Simulation summary

Q: What does LAK give for LaCu4P3 (space group No. 129) (after r2SCAN structural relaxation)?
A: The areal ballistic conductance for transport normal to the (001) plane is 0.162 ×10¹⁵ S/m², the areal ballistic conductance for transport normal to the (100) plane is 0.214 ×10¹⁵ S/m², the areal ballistic conductance for transport normal to the (110) plane is 0.230 ×10¹⁵ S/m², the areal ballistic conductance for transport normal to the (101) plane is 0.222 ×10¹⁵ S/m² and the areal ballistic conductance for transport normal to the (111) plane is 0.233 ×10¹⁵ S/m².